Simulation summary

Calculations on neutral Al on the Au site in Zr2AuAl3 (No. 166) (supercell size: 48 atoms) with r2SCAN meta-GGA yield a mean outward NN displacement Δr around the defect of 0.026 Å and a maximum displacement of a host atom from its unrelaxed position of 0.033 Å. Calculations on neutral Cu on the Au site in LaAuCu4 (No. 216) (supercell size: 24 atoms) with r2SCAN meta-GGA yield a mean outward NN displacement Δr around the defect of -0.021 Å and a maximum displacement of a host atom from its unrelaxed position of 0.022 Å. With r2SCAN meta-GGA, we obtain for neutral W on the Ti site (site 1 of 2) in Ti2TaW2N5 (No. 156) (supercell size: 40 atoms) a mean outward NN displacement Δr around the defect of -0.010 Å and a maximum displacement of a host atom from its unrelaxed position of 0.029 Å. With r2SCAN meta-GGA, we obtain for a neutral O vacancy (site 7 of 8) in CaV4O8 (P1) (26-atom cell) a mean outward NN displacement Δr around the defect of 0.161 Å. Calculations on a neutral vacant Si site in Ti5Si3O (No. 193) (supercell size: 36 atoms) with r2SCAN meta-GGA yield a mean outward NN displacement Δr around the defect of -0.018 Å and a maximum displacement of a host atom from its unrelaxed position of 0.117 Å. Calculations on neutral Au on the Pd site (site 1 of 5) in Pd12Au3Bi (No. 123) (supercell size: 32 atoms) with r2SCAN meta-GGA yield a mean outward NN displacement Δr around the defect of 0.017 Å and a maximum displacement of a host atom from its unrelaxed position of 0.028 Å. With DFT (PBEsol), we obtain for a neutral vacant Ni site (next to 6 Fe, 4 Ni and 2 Si) in Fe5Ni6Si (No. 12) (supercell size: 24 atoms) a mean outward NN displacement Δr around the defect of -0.021 Å and a maximum displacement of a host atom from its unrelaxed position of 0.035 Å. With r2SCAN meta-GGA, we obtain for a neutral vacant Mg site (site 1 of 3) in Mg5Y3 (No. 65) (supercell size: 32 atoms) (remark: doubtful: the result may have an error that comes from the set-up or the analysis) a mean outward NN displacement Δr around the defect of -0.026 Å. Calculations on neutral Ge on the Si site in ordered Sn0.25Si0.25Ge0.5 (No. 115) (supercell size: 32 atoms) with r2SCAN meta-GGA yield a mean outward NN displacement Δr around the defect of 0.041 Å and a maximum displacement of a host atom from its unrelaxed position of 0.044 Å. With r2SCAN meta-GGA, we obtain for a neutral Ir vacancy in HfIr2Zn (Fm-3m) (32-atom cell) a mean outward NN displacement Δr around the defect of -0.075 Å and a maximum displacement of a host atom from its unrelaxed position of 0.107 Å. With r2SCAN meta-GGA, we obtain for a neutral vacant Ir site (next to 12 Ir) in NbIr7 (No. 225) (supercell size: 32 atoms) a mean outward NN displacement Δr around the defect of 0.017 Å and a maximum displacement of a host atom from its unrelaxed position of 0.017 Å. Calculations on a neutral O vacancy (3-fold site) in CaHfO3 (Imma) (30-atom cell) with r2SCAN meta-GGA yield a mean outward NN displacement Δr around the defect of 0.014 Å and a maximum displacement of a host atom from its unrelaxed position of 0.035 Å. Calculations on a neutral vacant Zn site in Ag6ZnGa (No. 123) (supercell size: 32 atoms) with r2SCAN meta-GGA yield a mean outward NN displacement Δr around the defect of -0.012 Å and a maximum displacement of a host atom from its unrelaxed position of 0.056 Å. With r2SCAN meta-GGA, we obtain for a neutral vacant Zn site (site 1 of 2) in K2Zn3O4 (No. 15) (supercell size: 36 atoms) a mean outward NN displacement Δr around the defect of 0.413 Å and a maximum displacement of a host atom from its unrelaxed position of 0.529 Å. With r2SCAN meta-GGA, we obtain for a neutral vacant Sc site in NaCl-type ScP (supercell size: 32 atoms) a mean outward NN displacement Δr around the defect of 0.023 Å and a maximum displacement of a host atom from its unrelaxed position of 0.031 Å. With r2SCAN meta-GGA, we obtain for a neutral Nb-on-Ag antisite in Nb3Mo3AgAl (R3) (32-atom cell) a mean outward NN displacement Δr around the defect of -0.004 Å and a maximum displacement of a host atom from its unrelaxed position of 0.060 Å.